Simulation summary

The etch step (*Si)SiF3 + HCl(g) → *SiH + SiClF3(g) (HCl breaking the last Si-Si back bond; once the site has reacted with 2 F2) on Si(111), with one F on each top Si atom (1.15 nm² cell) was studied in HSE06-D3(BJ)//r2SCAN+rVV10 (remark: r2SCAN+rVV10 missed its lab check on barriers; a lower path may exist; an adsorbed atom starts beneath the surface; other bonds change too), where its Ea (from the adsorbed state) equals 1.75 eV, its transition-state energy minus the sum of the isolated reactant energies equals 1.68 eV and its largest forward energy span between any two states of the reaction profile, including desorption equals 1.75 eV.
Within rev-vdW-DF2//r2SCAN+rVV10, the reaction O-AlEt2* + NH3 → O-AlEt(NH2)* + C2H6 (co-reactant's ligand exchange; following O-H* + AlEt3 → O-AlEt2* + C2H6; the grafted Al is bonded to one O and one OH of the surface) on α-cristobalite SiO₂(101) terminated by 4.9 non-geminal single silanol groups per nm² (1.63 nm² cell) (remark: r2SCAN+rVV10 missed its lab check on barriers) is found to have an Ea from the adsorbed state of 0.76 eV, a ΔE‡ measured from the infinitely separated reactants of -0.23 eV and an activation energy of the reverse reaction starting from the adsorbed products of 0.60 eV.